Computed values

r²SCAN+rVV10 predicts that H atom adsorbed on the surface of a freestanding 1T-SnSe2 monolayer has a most stable charge state for EF at midgap of 1 e.
rev-vdW-DF2 gives Ti on W's site beside an adatom of H in free-standing monolayer 2H-WS2 a most stable charge state for EF at midgap of -1 e.
dielectric-dependent range-separated hybrid r²SCAN gives an Fe atom at an interstitial site inside a suspended 1T-SnS2 monolayer (remark: a further charge may be stable) a most stable charge state for EF at midgap of 1 e, an upper limit of the stable charge-state range of 1 e and a stable charge state, min. of 0.00 e.
dielectric-dependent range-separated hybrid r²SCAN gives monolayer penta-PdS2 (free-standing) containing C_S a most stable charge state for EF at midgap of 0.00 e, an upper limit of the stable charge-state range of 0.00 e and a stable charge state, min. of -1 e.
r²SCAN+rVV10 predicts that free-standing 2H-MoS2 monolayer containing Nb_Mo beside V_S has a most stable charge state for EF at midgap of -1 e.
r²SCAN+rVV10 gives Cl atom adsorbed on the surface of a freestanding 1T-HfSe2 monolayer a most stable charge state for EF at midgap of -1 e.
DFT-HSE06 predicts that N adatom on free-standing monolayer 2H-MoSe2 has a most stable charge state for EF at midgap of 0.00 e, an upper limit of the stable charge-state range of 1 e and a stable charge state, min. of -1 e.
DFT-HSE06 predicts that Ga_S point defect in suspended monolayer GaS has a most stable charge state for EF at midgap of 0.00 e, an upper limit of the stable charge-state range of 1 e and a stable charge state, min. of -1 e.
rev-vdW-DF2 gives substitutional Nb at the W site in a freestanding 2H-WSe2 monolayer under a compressive biaxial strain of 2% a most stable charge state for EF at midgap of -1 e.
rev-vdW-DF2 predicts that the in-layer Li interstitial defect in free-standing ML 2H-MoTe2 has a most stable charge state for EF at midgap of 0.00 e.
dielectric-dependent range-separated hybrid r²SCAN predicts that free-standing InSe monolayer with an Cu adatom has a most stable charge state for EF at midgap of 1 e, an upper limit of the stable charge-state range of 1 e and a stable charge state, min. of -1 e.
DFT-HSE06 predicts that chlorine atom replacing sulfur in a free-standing 1T-ZrS2 monolayer has a most stable charge state for EF at midgap of 1 e, an upper limit of the stable charge-state range of 1 e and a stable charge state, min. of 0.00 e.
r²SCAN+rVV10 predicts that N adsorbed on free-standing single-layer h-BN has a most stable charge state for EF at midgap of -1 e.
r²SCAN+rVV10 predicts that P on Se's site in free-standing monolayer 1T-PtSe2 has a most stable charge state for EF at midgap of 0.00 e.
r²SCAN+rVV10 gives Cl on As's site in free-standing monolayer arsenene (buckled honeycomb) a most stable charge state for EF at midgap of 0.00 e.
dielectric-dependent range-separated hybrid r²SCAN gives Sn_Ga point defect in suspended monolayer GaTe a most stable charge state for EF at midgap of 1 e, an upper limit of the stable charge-state range of 1 e and a stable charge state, min. of -1 e.
DFT-HSE06 gives a vacancy of Zr in free-standing monolayer ZrNCl (β) a most stable charge state for EF at midgap of 0.00 e, an upper limit of the stable charge-state range of 2 e and a stable charge state, min. of -2 e.
rev-vdW-DF2 gives N substituting for P in free-standing puckered monolayer black phosphorus a most stable charge state for EF at midgap of 0.00 e.
rev-vdW-DF2 gives Cl on O's site in free-standing monolayer SnO a most stable charge state for EF at midgap of 1 e.